Simulation summary

Formula & Space group & Case & Method & Remark & Result \\
\hline
amorphous HfO2 with 6.7 OH per nm², then with OH replaced by Cl at 3.3 per nm² & - & recoil ejection of Hf from the surface, outward normal recoil of Hf (5 Hf-O, 2 Hf-Cl surface bonds, depth 3.39 Å below the top atom), cell area 1.19 nm², 0 K & r²SCAN molecular dynamics & not checked against measurements; may be off, as the trajectory didn't conserve energy well; may be lower, as a weaker kick's trajectory was cut short; it passes close to another atom; a learned potential made the glass; from the kinematics of one elastic head-on hit from behind, so not a sputtering threshold & minimum He ion energy to give the threshold recoil 177 eV; minimum Ne ion energy to give the threshold recoil 41.5 eV; minimum Ar ion energy to give the threshold recoil 25.4 eV; minimum Kr ion energy to give the threshold recoil 17.4 eV; minimum Xe ion energy to give the threshold recoil 15.5 eV; minimum electron energy to give the threshold recoil 723 keV \\
polar orthorhombic (Pca21) ZrO2 with Sr on 3.12% of the cation sites and Ta on 6.25% of the cation sites & - & stress-free, one quasi-random Zr29Ta2SrO64 cell, uniform polarization reversal with the polar and spacer layers swapping roles & r²SCAN+rVV10 & this method missed its lab check; real films switch at far lower fields & intrinsic coercive field from the path's steepest slope (forward) 9.6 MV/cm; intrinsic coercive field from the path's steepest slope (backward) 9.6 MV/cm \\
MgSiO3 with an amorphous structure & - & reaction Si-O + HBr → Si-Br + H-O of one molecule with one Si-O bond, at one 1.64 Å bond picked for a low transition state, with the attacked Si bonded to 4 O, and the leaving O to 1 Si and 2 Mg at angles of 116° and 134° to the bond, at the transition state & r²SCAN+rVV10 & a learned potential made the glass; other bonds change too; the highest of 2 saddles; a higher saddle may lie on the way & imaginary wavenumber with the rest of the glass held still 164 cm-1; distance from the attacked Si to the leaving O 1.64 Å; distance from the attacked Si to the molecule's Br 3.34 Å; distance from the molecule's Br to the transferred H 1.44 Å; distance from the leaving O to the transferred H 2.02 Å \\
reaction [Ce(H2PO4)(H2O)8]³⁺ + H2PO4⁻ ⇌ [Ce(H2PO4)2(H2O)7]²⁺ + H2O in aqueous solution & - & ligand, in any protonation state: phosphate & PBE0-D3(BJ)/SMD//B3LYP-D4 with 12 explicit outer waters & the same calculation in ωB97M-V/SMD missed its lab check; the method's mean absolute error on like measurements is 3.3 log units & log10 of the binding constant at 25 °C 7.6 \\
the gas-phase dissociation C2F5CH=CH2 → CF3CF2CHCH + H & - & parent molecule: 3,3,4,4,4-pentafluoro-1-butene & CCSD(T)//ωB97X-D3(BJ) & not checked against measurements & bond dissociation energy at 0 K 4.79 eV \\
polar orthorhombic (Pca21) ZrO2 with S on 3.12% of the anion sites & - & stress-free, Zr32O62S2 cell, uniform polarization reversal through the tetragonal structure & r²SCAN+rVV10 & not checked against measurements; the tetragonal structure is distorted & switching barrier 80.3 meV per formula unit; energy of the reversed state relative to the start, with the dopants left in place 0.0 meV per formula unit; spontaneous polarization (half the charge switched along c) 60.4 μC/cm² \\
rhombohedral TiBaO3 & R3m & Pd dopant on a Ti site, Δμ_i = 0 for all elements, relative to the elemental phases & rev-vdW-DF2 with HSE06 band edges & not checked against measurements & formation energy with Fermi level in mid gap 8.74 eV; most stable charge with Fermi level in mid gap 0.00 e \\
surface step CH3CCH* + O* → CH2CCH* + OH* on the (100) face of iridium & - & - & rev-vdW-DF2 & - & C-H distance in the transition state (breaking bond) 1.47 Å; H-O distance in the transition state (forming bond) 1.16 Å; magnitude of the transition state's imaginary frequency (rigid slab) 1267 cm-1; net Bader charge on the adsorbate in the transition state -0.87 e; zero-point correction to the forward barrier -0.16 eV \\
amorphous In-Ga-Zn oxide (In:Ga:Zn = 2:1:3) & - & O atom (bonded to 1 In, 1 Ga and 1 Zn at 1.82 to 2.12 Å), defect-free, quenched sample 7 & r2SCAN & such values missed their lab check; a learned potential made the glass & quadrupole coupling C_Q of ¹⁷O 5.42 MHz; field-gradient asymmetry η 0.69 \\
ordered Mg0.25Zn0.75Se & P-43m & Fe dopant on a Mg site, chemically ordered alloy & DD-RSH-CAM & less sure for a partly filled d or f shell; this method missed its lab check & transition level above valence band (+1/0) 0.83 eV; transition level below conduction band (+1/0) 2.55 eV \\
V_O–2H complex near the a-SiO2/β-Ga2O3(-201) interface & - & β-Ga2O3, d = 1.0 Å from interface 1 & HSE06 & one site in one model; the passivant doesn't stay bonded at the defect; includes a wider rearrangement of the stack; not checked against measurements & binding energy (positive if bound) relative to 2 free H atoms (Fermi level at the VBM of β-Ga2O3) 9.78 eV; binding energy (positive if bound) relative to 2 free H atoms (Fermi level at mid-gap of β-Ga2O3) 5.59 eV \\
the gas-phase protolysis SiBr(OH)3 + H2O → Si(OH)4 + HBr & - & - & transition-state theory with Eckart tunneling on r²SCAN-D4//ωB97X-D3(BJ) & the same calculation in ωB97M-V missed its lab check on rates & log10 of the rate constant in cm³ molecule⁻¹ s⁻¹ (100 °C, high-pressure limit) -20.8; log10 of the rate constant in cm³ molecule⁻¹ s⁻¹ (200 °C, high-pressure limit) -19.4; log10 of the rate constant in cm³ molecule⁻¹ s⁻¹ (300 °C, high-pressure limit) -18.5; log10 of the rate constant in cm³ molecule⁻¹ s⁻¹ (400 °C, high-pressure limit) -17.8 \\
(0001) face of hexagonal-phase La2O3 after hydroxylation, with OH at an areal density of 10.0 nm⁻² & - & C atom (bonded to O and 2 C, and to O of the surface) of intact adsorbed acetylacetone (enol), adsorbate coverage of 0.83 per nm² & r²SCAN ΔSCF on r²SCAN+rVV10 geometries & not checked against measurements; one of several forms of this termination; the surface is metastable, as it has a lower form; at best metastable, as a reacted form is lower; a bond of the surface opens; a little less sure, as it converged slowly & core-level C 1s binding-energy shift (relative to C bonded to O and 2 C in gaseous Hacac, 1.25, 1.43 and 1.50 Å from its heavy neighbours) -1.61 eV; final-state (screening) part of the C 1s shift (relative to C bonded to O and 2 C in gaseous Hacac, 1.25, 1.43 and 1.50 Å from its heavy neighbours) -1.21 eV \\
wurtzite Zn0.67Mg0.33O doped with 4.17% Be on the cation sites & - & zero pressure, one Zn30Mg16Be2O48 SQS & HSE06 & the same calculation in r2SCAN+rVV10 missed its lab check & optical permittivity perpendicular to c 3.31; optical permittivity along c 3.37 \\
clean β-Ga2O3(010) & - & reaction Ga(acac)* + Hacac(g) → Ga(acac)2* + H* (on O) at a top Ga atom (originally bonded to 3 O), lateral cell area of 1.37 nm² & ωB97M-V//r²SCAN+rVV10 & not checked against measurements; a state may be metastable; crowded by its periodic images; the surface is metastable, as it has a lower form & reaction energy of the ligand's uptake -2.42 eV \\
TaC & Fm-3m & solute Be atoms, Δμ_i ≤ 0 and vacancy E_f ≥ 0 as the only bounds on the rich limits, no limits from other compounds & RPBE on r²SCAN geometries & not checked against measurements & equilibrium activation energy of diffusion as an interstitial, from its most stable site (Ta-rich) 4.32 eV; equilibrium activation energy of diffusion as an interstitial, from its most stable site (C-rich) 4.33 eV \\
a-In–Ga–Zn–O with cation ratio In:Ga:Zn = 2:1:2 & - & Zn atom (bonded to 4 O at 1.95 to 2.07 Å), pristine, quenched model 6 & r2SCAN & such values missed their lab check; a learned potential made the glass & quadrupole coupling C_Q of ⁶⁷Zn 13.6 MHz; field-gradient asymmetry η 0.33 \\
cubic Y2O3 & Ia-3 & Zr on Y's site next to interstitial O, charge 0, spin 1/2, on the Y site with 6 O at a mean 2.28 Å, about C1 symmetry, nucleus: Zr with 7 O at 2.12 to 2.25 Å, part of the defect, 2.12 Å from the atom with the most spin & DD-PBE0 on HSE06 geometries & this charge is never the stable one; the isotropic part is numerically unsure by about 3 MHz; the isotropic part lacks core polarization & isotropic ⁹¹Zr hyperfine coupling a 15.0 MHz \\
the reaction Zr(cyclo[CCHCHCHCH])CpCl2* → ZrCpCl2* + cyclo[CCHCHCHCH]* on Si-terminated ZrSi2(021) (axes c < a < b) & - & - & r²SCAN+rVV10//rev-vdW-DF2 & this method puts whole depositions too far uphill & reaction energy (each species adsorbed separately) -0.45 eV \\
Si-N cleavage reaction in the SiN_x wet etch by aqueous H3PO4 (model cluster SiF3-NHSiH3) & - & 1 M etchant, 6 more waters treated explicitly, associative channel & r²SCAN-D4/SMD//B3LYP-D4 & this method missed its lab check & Gibbs energy of the third intermediate relative to the separated reactants (adduct, 25 °C) -32.4 kJ/mol; Gibbs energy of the fourth transition state relative to the separated reactants (H transfer, 25 °C) -26.1 kJ/mol; Gibbs energy of the fourth intermediate relative to the separated reactants (adduct, 25 °C) -34.0 kJ/mol; Gibbs energy of the fifth transition state relative to the separated reactants (Si-N breaks, 25 °C) 6.0 kJ/mol; Gibbs energy of the product complex relative to the separated reactants (25 °C) -46.6 kJ/mol \\
MgO & Fm-3m & Pb on Mg's site, charge +2, no free-carrier scattering, 1e20 defects/cm³ & PBEsol (partly with r²SCAN force constants) + T-matrix and Boltzmann transport & the same calculation in r2SCAN missed its lab check on dopants that give free carriers; the defect's scattering is probably a little low & mean phonon-defect scattering rate from the force-constant change alone (2 THz) 0.13 ns⁻¹; mean phonon-defect scattering rate from the force-constant change alone (3 THz) 0.85 ns⁻¹; mean phonon-defect scattering rate from the force-constant change alone (4 THz) 2.7 ns⁻¹; mean phonon-defect scattering rate from the force-constant change alone (6 THz) 14 ns⁻¹; mean phonon-defect scattering rate from the force-constant change alone (8 THz) 86 ns⁻¹; mean phonon-defect scattering rate from the force-constant change alone (12 THz) 220 ns⁻¹ \\
zincblende Si0.5Ge0.5 & - & Sn dopant on a Ge site paired with a Si monovacancy, an ordered alloy, charge -1, spin 1/2, about Cs symmetry, nucleus: Si with 3 Ge at 2.39 to 2.45 Å and 1 Sn at 2.73 Å, 4.25 Å from the atom with the most spin & r²SCAN on HSE06 geometries & sensitive to the k-mesh; rough, as it's sensitive to the k-mesh; the isotropic part lacks core polarization & isotropic ²⁹Si hyperfine coupling a 39.5 MHz; axial ²⁹Si hyperfine coupling b (A∥ = a + 2b) 3.32 MHz \\
aqueous conversion of [Bi(C3H4N2)2(H2O)6]³⁺ (dodecahedral, singlet, ligand bound by 2 ring N, protonated at ring N ×2) to [Bi(C3H4N2)2(H2O)5]³⁺ (pentagonal bipyramidal, singlet, ligand bound by 2 ring N, protonated at ring N ×2) & - & balanced by liquid water; ligand, in any protonation state: imidazole & LC-ωPBE-D3(BJ)/SMD//B3LYP-D4 with no outer waters & not checked against measurements & standard Gibbs energy change at 25 °C -8.1 kJ/mol \\
reaction Rh(hfac)(CO)2* → Rh(CO)2* + hfac* on Rh(111) precovered with 7.6 O per nm² & - & 1.57 nm² cell, hfac: hexafluoroacetylacetonate & harmonic transition-state theory on r²SCAN+rVV10//rev-vdW-DF2 & the same calculation in rev-vdW-DF2 missed its lab check on clean surfaces' barriers; the layer has a lower arrangement that the search missed; the barrier may be too high, as the path starts above the reactants' lowest state; the layer rearranges into a higher form than its reference, and a lower one may exist; the search may have missed a lower arrangement of the layer; the slab's lower magnetic state isn't used; may be too fast, as any rise to the separated fragments isn't counted & log10 of the reaction probability per collision from the gas (300 °C, if the layer doesn't block it) -6.5 \\
sapphire (Al2O3) & - & Ca dopant on an Al site paired with Cu in an interstitial position, defect charge of 0 & r2SCAN & - & Bader charge of O (mean over 2 atoms 5.0 Å from the defect's centre) -1.67 e \\
a-InGaZnO4 with 6.9 surface OH sites per nm² & - & band of the antisymmetric deformation of CH3 bonded to C (2 modes per cell) at the reacting site after the step O-H* + ZnEt2 → O-ZnEt* + C2H6, lateral cell size 1.2 nm² & rev-vdW-DF2 & not checked against measurements; one small patch, and a learned potential made the glass; the product may have lower forms & infrared intensity (per cell, field normal to the surface) 1.2 km/mol \\
AlN & - & Li dopant on an Al site paired with a N monovacancy, charge -1, atom: N with 3 Al at 1.82 to 1.83 Å and 1 Li at 1.97 Å, 2.0 Å from the defect & HSE06 ΔSCF on r²SCAN geometries & such values missed their lab check & core-level N 1s binding-energy shift (relative to the perfect crystal) -1.64 eV \\
adsorbed MoBr4 on tetragonal MoSi2(112) (Si termination, 8.1 Cl/nm² preadsorbed) & - & simulation cell of 1.24 nm² in the surface plane & rev-vdW-DF2 & this method missed its lab check on clean surfaces; the surface itself rearranges; the layer has a lower arrangement that the search missed; may include a further rebuilding of the surface & adsorption energy (negative if bound) -0.45 eV \\
adsorbate-free NiAl(110) & - & ordered monolayer of the carboxylic acid C11H5F17O2 (R-COOH → RCOO* + ½ H2, R = 1H,1H,2H,2H-perfluorodecyl), 2.89 molecules/nm², 1 per cell & rev-vdW-DF2 & this kind of calculation missed its lab check; such tilts were far too large & tilt of the tails from the surface normal 48 degrees \\
amorphous indium zinc oxide with an atomic In:Zn ratio of 2:1 & - & Zn atom (bonded to 4 O; 2.75 Å from the defect) at interstitial H (charge +1; as a hydroxyl; nearest metals In at 2.6 Å, In at 2.6 Å, In at 2.7 Å, Zn at 2.8 Å and Zn at 2.9 Å) & r2SCAN & such values missed their lab check; a learned potential made the glass & quadrupole coupling C_Q of ⁶⁷Zn 19.8 MHz; field-gradient asymmetry η 0.49 \\
reactant complex (RC) of SnCl2 + (CH3)3CNH2 → Sn((CH3)3CNH)Cl + HCl, a gas-phase protolysis & - & 2S+1 = 1 & PW6B95-D3(BJ)//ωB97X-D3(BJ) & not checked against measurements & enthalpy at 298 K relative to the separated reactants -104.0 kJ/mol \\
diamond cubic Si & Fd-3m & Au on Si's site next to interstitial H, in its lowest form at each charge & HSE06 & - & relaxation volume (charge +1, Fermi level at the valence band top) 6.7 Å³; relaxation volume (charge +1, Fermi level at the conduction band bottom) 3.8 Å³; slope of the formation energy with tensile biaxial strain in the (001) plane (charge +1, Fermi level at the valence band top, minimum over orientations) -183 meV/%; slope of the formation energy with tensile biaxial strain in the (001) plane (charge +1, Fermi level at the valence band top, maximum over orientations) 15 meV/%; slope of the formation energy with tensile strain under uniaxial stress along [110] (charge +1, Fermi level at the valence band top, minimum over orientations) -126 meV/%; slope of the formation energy with tensile strain under uniaxial stress along [110] (charge +1, Fermi level at the valence band top, maximum over orientations) 21 meV/% \\